Calculations on N replacing O neighboring a Cu interstitial defect (N_O–Cuᵢ) in α-Al₂O₃ (R3̄c) (charge +3, spin 3/2, about C1 symmetry, nucleus: Al with 5 O at 1.78 to 2.03 Å, 1 N at 1.99 Å and 1 Cu at 2.28 Å, 1.99 Å from the atom with the most spin) with DD-PBE0 on HSE06 geometries yield an e²qQ/h of ²⁷Al of -4.85 MHz and a Voronoi atomic spin population ρ of -0.005 electrons. Calculations on Fe on Al's site in wurtzite AlN (P63mc) (charge -1, spin 2, about Cs symmetry, nucleus: Al with 4 N at 1.84 to 1.91 Å, 3.13 Å from the atom with the most spin, mean of 2 alike) with PBEsol on HSE06 geometries (remark: not a gapped ground state in this method) yield an e²qQ/h of ²⁷Al of -4.38 MHz and a Voronoi atomic spin population ρ of 0.012 electrons.